Task: estimate the HSE03+SOC result for NaLu2NbO6 (R3).
Answer: lowest optical phonon at the zone centre (negative if imaginary) 104.7 cm⁻¹

Task: estimate the HSE06 hybrid DFT result for Cs2SrPbBi2 (P-4m2).
Answer: lowest optical phonon at the zone centre (negative if imaginary) 22.42 cm⁻¹